Calculated properties

the elementary step Mo(acac)* + O* → Mo* + CH3C(O)2CHC(CH3)O* on the Mo(111) surface (acac: acetylacetonate) was studied in rev-vdW-DF2 (remark: the saddle is only one stage's, and another may be higher; DFT didn't follow the whole path), where its Mo-O bond length in the transition state (breaking bond) equals 2.97 Å, its C–O distance in the transition state, forming bond equals 1.45 Å, its TS imaginary mode frequency with a frozen slab (absolute value) equals 107 cm⁻¹, its q_Bader(ads) at the TS equals -1.91 e and its ZPE(TS) − ZPE(reactant state) equals 0.04 eV.